pyrite-type nickel diphosphide | r2SCAN | net spin moment: 0.0 μ_B/atom
LaIrP [I41md, #109] | r2SCAN | net spin moment: 0.0 μ_B/atom